Lu3GeSe2 (Immm), (103) surface; r2SCAN+rVV10; workfunction: 3.1 eV
Ta₁₂ScBi₃O₃₆ (No. 8); r2SCANh; calculated band gap including spin-orbit coupling: 4.08 eV; crystallographic density Dx: 8.68 g/cc; decomposition energy ΔEd (compound minus competing phases): 31 meV per atom
Bi2OS2 (P4/nmm); r2SCAN meta-GGA; r2SCAN electronic dielectric constant: 13.40
Tb₄As₃S (No. 139); r2SCAN meta-GGA; heat of formation: -2.0 eV atom⁻¹
LiMg6In8RuF40 (P-1); r2SCAN meta-GGA; crystallographic density Dx: 4.36 g/cc; energy of cohesion: 4.34 eV atom⁻¹
Ca₄N₂S (No. 63); r2SCAN+rVV10; heat of formation: -1.4 eV atom⁻¹
Y₃GeN₂ (No. 12), (201) facet; r2SCAN meta-GGA; surface energy: 1.0 J m⁻²
MoNb (No. 221), (221) facet; r2SCAN meta-GGA; workfunction: 4.0 eV
Fe₄YSi₂ (No. 58), (110) facet; r2SCAN meta-GGA; surface energy: 1.9 J m⁻²
VBa₃O₅ (No. 140); HSE06 hybrid DFT; heat of formation: -2.8 eV atom⁻¹
TaCuO₃ (No. 12); r2SCAN meta-GGA; rigidity modulus: 32 GPa; elastic modulus (E): 81 GPa
Y2MoO6 (C2/c), (221) surface; r2SCAN meta-GGA; surface energy: 0.9 J m⁻²
Nb₂Ba₄O₉ (No. 176), (101̄3) facet; r2SCAN meta-GGA; surface energy: 0.8 J m⁻²
NbTe₃ (No. 63); r2SCAN meta-GGA; incompressibility: 33 GPa
SrMoO3 (C2/m), (021) surface; r2SCAN+U; ΔE_H* (anion site): -0.55 eV
Hg₄Zr₅ (No. 193); r2SCAN meta-GGA; atomic volume: 22 Å3/atom